| Crystal | System | Functional | Remark | +1/0 trap level above the SnO valence band edge [eV] |
|---|---|---|---|---|
| oxygen vacancy near the interface between amorphous Al2O3 and SnO(001) | 2.6 Å from interface 2 in a-Al2O3, coordinated by 3 Al | r2SCAN+rVV10 | one site in one model; one charge is only metastable; the same calculation in HSE06 missed its lab check | -0.37 |